Computed values

gaseous MnH(CO)3, name: tricarbonylhydridomanganese
functional: binary-encounter-Bethe (BEB) theory on G0W0 levels//ωB97X-D3(BJ)
remark: not checked against measurements; a ground state's spin is unsure
total electron-impact ionization cross section at 50 eV: 12.1 Å²
total electron-impact ionization cross section at 70 eV: 13.4 Å²
total electron-impact ionization cross section at 100 eV: 13.8 Å²
total electron-impact ionization cross section at 200 eV: 12.0 Å²
total electron-impact ionization cross section at 500 eV: 7.62 Å²
total electron-impact ionization cross section at 1000 eV: 4.79 Å²

gaseous Sn(SiH3)3, name: tris(silyl)tin
functional: binary-encounter-Bethe (BEB) theory on G0W0 levels//ωB97X-D3(BJ)
remark: not checked against measurements
total electron-impact ionization cross section at 50 eV: 19.4 Å²
total electron-impact ionization cross section at 70 eV: 19.0 Å²
total electron-impact ionization cross section at 100 eV: 17.2 Å²
total electron-impact ionization cross section at 200 eV: 12.3 Å²
total electron-impact ionization cross section at 500 eV: 6.68 Å²
total electron-impact ionization cross section at 1000 eV: 3.91 Å²

gaseous MgCp(NEt2), name: (cyclopentadienyl)(diethylamido)magnesium
functional: binary-encounter-Bethe (BEB) theory on Hartree-Fock orbitals with an ωB97M-V threshold
remark: not checked against measurements
total electron-impact ionization cross section at 50 eV: 25.4 Å²
total electron-impact ionization cross section at 70 eV: 26.7 Å²
total electron-impact ionization cross section at 100 eV: 25.8 Å²
total electron-impact ionization cross section at 200 eV: 20.3 Å²
total electron-impact ionization cross section at 500 eV: 11.8 Å²
total electron-impact ionization cross section at 1000 eV: 7.11 Å²

gaseous Hf(NMe2)3(OAc), name: (acetato)tris(dimethylamido)hafnium
functional: binary-encounter-Bethe (BEB) theory on Hartree-Fock orbitals with an ωB97M-V threshold
remark: not checked against measurements
total electron-impact ionization cross section at 50 eV: 31.1 Å²
total electron-impact ionization cross section at 70 eV: 33.6 Å²
total electron-impact ionization cross section at 100 eV: 33.3 Å²
total electron-impact ionization cross section at 200 eV: 27.0 Å²
total electron-impact ionization cross section at 500 eV: 16.1 Å²
total electron-impact ionization cross section at 1000 eV: 9.82 Å²

gaseous Sb(OH)2, name: dihydroxoantimony
functional: binary-encounter-Bethe (BEB) theory on G0W0 levels//ωB97X-D3(BJ)
remark: not checked against measurements
total electron-impact ionization cross section at 50 eV: 8.05 Å²
total electron-impact ionization cross section at 70 eV: 8.50 Å²
total electron-impact ionization cross section at 100 eV: 8.30 Å²
total electron-impact ionization cross section at 200 eV: 6.67 Å²
total electron-impact ionization cross section at 500 eV: 3.96 Å²
total electron-impact ionization cross section at 1000 eV: 2.41 Å²

gaseous CrCp(CO)2(NO), name: dicarbonyl(cyclopentadienyl)(nitrosyl)chromium
functional: binary-encounter-Bethe (BEB) theory on Hartree-Fock orbitals with an ωB97M-V threshold
remark: not checked against measurements; its ionization threshold is unsure
total electron-impact ionization cross section at 50 eV: 19.0 Å²
total electron-impact ionization cross section at 70 eV: 21.0 Å²
total electron-impact ionization cross section at 100 eV: 21.2 Å²
total electron-impact ionization cross section at 200 eV: 17.9 Å²
total electron-impact ionization cross section at 500 eV: 11.1 Å²
total electron-impact ionization cross section at 1000 eV: 6.87 Å²

gaseous TiCl(NMe2)2, name: chlorobis(dimethylamido)titanium
functional: binary-encounter-Bethe (BEB) theory on G0W0 levels//ωB97X-D3(BJ)
remark: not checked against measurements
total electron-impact ionization cross section at 50 eV: 23.6 Å²
total electron-impact ionization cross section at 70 eV: 24.9 Å²
total electron-impact ionization cross section at 100 eV: 24.1 Å²
total electron-impact ionization cross section at 200 eV: 19.1 Å²
total electron-impact ionization cross section at 500 eV: 11.2 Å²
total electron-impact ionization cross section at 1000 eV: 6.79 Å²

gaseous ZrH(iPr)3, name: hydridotriisopropylzirconium
functional: binary-encounter-Bethe (BEB) theory on Hartree-Fock orbitals with an ωB97M-V threshold
remark: not checked against measurements
total electron-impact ionization cross section at 50 eV: 28.5 Å²
total electron-impact ionization cross section at 70 eV: 30.0 Å²
total electron-impact ionization cross section at 100 eV: 29.0 Å²
total electron-impact ionization cross section at 200 eV: 22.7 Å²
total electron-impact ionization cross section at 500 eV: 13.2 Å²
total electron-impact ionization cross section at 1000 eV: 7.98 Å²

gaseous Cr(C6H6), name: (benzene)chromium
functional: binary-encounter-Bethe (BEB) theory on G0W0 levels//ωB97X-D3(BJ)
remark: not checked against measurements
total electron-impact ionization cross section at 50 eV: 19.6 Å²
total electron-impact ionization cross section at 70 eV: 20.3 Å²
total electron-impact ionization cross section at 100 eV: 19.6 Å²
total electron-impact ionization cross section at 200 eV: 15.6 Å²
total electron-impact ionization cross section at 500 eV: 9.35 Å²
total electron-impact ionization cross section at 1000 eV: 5.72 Å²

gaseous InMe(NMe2), name: (dimethylamido)(methyl)indium
functional: binary-encounter-Bethe (BEB) theory on G0W0 levels//ωB97X-D3(BJ)
remark: not checked against measurements
total electron-impact ionization cross section at 50 eV: 16.4 Å²
total electron-impact ionization cross section at 70 eV: 17.2 Å²
total electron-impact ionization cross section at 100 eV: 16.6 Å²
total electron-impact ionization cross section at 200 eV: 13.3 Å²
total electron-impact ionization cross section at 500 eV: 7.88 Å²
total electron-impact ionization cross section at 1000 eV: 4.82 Å²

gaseous Ru(PF3)2, name: bis(trifluorophosphine)ruthenium
functional: binary-encounter-Bethe (BEB) theory on G0W0 levels//ωB97X-D3(BJ)
remark: not checked against measurements; a ground state's spin is unsure
total electron-impact ionization cross section at 50 eV: 16.2 Å²
total electron-impact ionization cross section at 70 eV: 18.2 Å²
total electron-impact ionization cross section at 100 eV: 18.7 Å²
total electron-impact ionization cross section at 200 eV: 16.4 Å²
total electron-impact ionization cross section at 500 eV: 10.4 Å²
total electron-impact ionization cross section at 1000 eV: 6.55 Å²

gaseous Cu(acac)(py), name: (acetylacetonato)(pyridine)copper
functional: binary-encounter-Bethe (BEB) theory on G0W0 levels//ωB97X-D3(BJ)
remark: not checked against measurements
total electron-impact ionization cross section at 50 eV: 31.6 Å²
total electron-impact ionization cross section at 70 eV: 34.1 Å²
total electron-impact ionization cross section at 100 eV: 34.0 Å²
total electron-impact ionization cross section at 200 eV: 28.4 Å²
total electron-impact ionization cross section at 500 eV: 17.7 Å²
total electron-impact ionization cross section at 1000 eV: 11.0 Å²

gaseous Rh(PF3)4, name: tetrakis(trifluorophosphine)rhodium
functional: binary-encounter-Bethe (BEB) theory on G0W0 levels//ωB97X-D3(BJ)
remark: not checked against measurements
total electron-impact ionization cross section at 50 eV: 23.9 Å²
total electron-impact ionization cross section at 70 eV: 27.6 Å²
total electron-impact ionization cross section at 100 eV: 29.1 Å²
total electron-impact ionization cross section at 200 eV: 26.1 Å²
total electron-impact ionization cross section at 500 eV: 17.0 Å²
total electron-impact ionization cross section at 1000 eV: 10.7 Å²

gaseous Ru(OMe), name: methoxoruthenium
functional: binary-encounter-Bethe (BEB) theory on G0W0 levels//ωB97X-D3(BJ)
remark: not checked against measurements
total electron-impact ionization cross section at 50 eV: 12.7 Å²
total electron-impact ionization cross section at 70 eV: 13.3 Å²
total electron-impact ionization cross section at 100 eV: 12.9 Å²
total electron-impact ionization cross section at 200 eV: 10.4 Å²
total electron-impact ionization cross section at 500 eV: 6.20 Å²
total electron-impact ionization cross section at 1000 eV: 3.78 Å²

gaseous Fe(cod), name: (1,5-cyclooctadiene)iron
functional: binary-encounter-Bethe (BEB) theory on G0W0 levels//ωB97X-D3(BJ)
remark: not checked against measurements; spin-contaminated
total electron-impact ionization cross section at 50 eV: 26.2 Å²
total electron-impact ionization cross section at 70 eV: 27.6 Å²
total electron-impact ionization cross section at 100 eV: 27.0 Å²
total electron-impact ionization cross section at 200 eV: 21.8 Å²
total electron-impact ionization cross section at 500 eV: 13.1 Å²
total electron-impact ionization cross section at 1000 eV: 8.06 Å²

gaseous InEt, name: ethylindium
functional: binary-encounter-Bethe (BEB) theory on G0W0 levels//ωB97X-D3(BJ)
remark: not checked against measurements
total electron-impact ionization cross section at 50 eV: 11.1 Å²
total electron-impact ionization cross section at 70 eV: 11.4 Å²
total electron-impact ionization cross section at 100 eV: 11.0 Å²
total electron-impact ionization cross section at 200 eV: 8.69 Å²
total electron-impact ionization cross section at 500 eV: 5.18 Å²
total electron-impact ionization cross section at 1000 eV: 3.18 Å²